## trigonal ordered Pb2HgSe2.5Te0.5 (P-3m1, trigonal)
PBEsol results
energy of formation: -0.38 eV/atom

## monoclinic Ge1 Se1 Te1 (P21/m, monoclinic)
rMS-RPBEl results
remark: doubtful: it includes the strain energy of another functional's geometry
energy of formation: -0.06 eV/atom

## MgCuS2 (P3m1)
PET-MAD-S 1.6 (machine-learned potential) results
energy of formation: -0.87 eV/atom

## tetragonal C5H12S4 (I-4, tetragonal)
HSE06 results
remark: doubtful: it includes the strain energy of another functional's geometry
energy of formation: -0.13 eV/atom

## Ta2SnS6 (P-1)
r²SCAN+D3(BJ) results
energy of formation: -0.98 eV/atom

## VFe2 (Fd-3m)
PBEsol results
remark: doubtful
energy of formation: -0.10 eV/atom

## orthorhombic ordered Ga0.5In0.5P0.5As0.5 (Pmm2, orthorhombic)
PBEsol results
energy of formation: -0.25 eV/atom

## tetragonal Au2 Cu5 Pt7 W2 (I-42m, tetragonal)
MS1 results
remark: doubtful: it includes the strain energy of another functional's geometry
energy of formation: -0.09 eV/atom

## Hf3GeO (Cmcm)
PBEsol results
energy of formation: -1.48 eV/atom

## orthorhombic Al5 Ge1 Pd3 Ru3 (Cmm2, orthorhombic)
MS-PBEl results
remark: doubtful: it includes the strain energy of another functional's geometry
energy of formation: -0.84 eV/atom

## trigonal Ga2 Mn2 Si1 (P-3m1, trigonal), ferromagnetic
PBEsol results
energy of formation: -0.20 eV/atom

## tetragonal Au5 Ta1 (P4/mmm, tetragonal)
LAK results
remark: doubtful: it includes the strain energy of another functional's geometry
energy of formation: 0.03 eV/atom

## monoclinic Co2 Ir1 Mn3 Si6 (C2/m, monoclinic)
r2SCAN results
energy of formation: -0.32 eV/atom

## rhombohedral Ca1 S1 Se1 Zn1 (R3m, rhombohedral)
PBEsol results
energy of formation: -1.21 eV/atom

## orthorhombic In3 Ni5 (Cmmm, orthorhombic)
N12 results
remark: doubtful: it includes the strain energy of another functional's geometry
energy of formation: -0.18 eV/atom

## rhombohedral Ta4 Te10 Zr1 (R3m, rhombohedral)
N12 results
remark: doubtful: it includes the strain energy of another functional's geometry
energy of formation: -0.43 eV/atom

## rhombohedral Cl2 H1 K1 (R-3m, rhombohedral)
r²SCAN+D3(BJ) results
energy of formation: -1.45 eV/atom

## monoclinic C1 F3 I3 Sn1 (C2/m, monoclinic)
r²SCAN+D3(BJ) results
energy of formation: -1.13 eV/atom

## orthorhombic Ga2 Ti1 (Cmmm, orthorhombic)
vdW-DF3-opt1 results
remark: doubtful: it includes the strain energy of another functional's geometry
energy of formation: -0.47 eV/atom

## monoclinic Ge3 Mn1 S1 Se3 (Cm, monoclinic)
PET-OMat-S (machine-learned potential) results
remark: not the ground state
energy of formation: -0.26 eV/atom

## hexagonal Hf1 Si1 V1 (P-62m, hexagonal)
r2SCAN results
energy of formation: -0.70 eV/atom

## tetragonal ordered Ba0.5Ca0.5Te (P4/mmm, tetragonal)
RPA@r²SCAN results
energy of formation: -1.91 eV/atom

## trigonal Hg3 Se4 Te2 Zn3 (P3m1, trigonal)
LDA results
energy of formation: -0.28 eV/atom

## monoclinic Pd4 Pt1 Te1 (C2/m, monoclinic)
AM05 results
remark: doubtful: it includes the strain energy of another functional's geometry
energy of formation: -0.18 eV/atom